DFT results

We ran HSE06+D3 on Na3AlP2 in Ibam and found that its calculated minimum vertical gap between the valence and conduction bands is 2.57 eV, its volumetric mass density is 2.14 g cm⁻³ and its ΔE vs. competing phases is -39 meV/atom. Experimentally, Na3AlP2 (Ibam) has a density of 1.94 g/cm³ (orthorhombic, X-ray density).
We ran HSE06 on In3BS3 in P2_1/m and found that its calculated minimum vertical gap between the valence and conduction bands is 1.62 eV.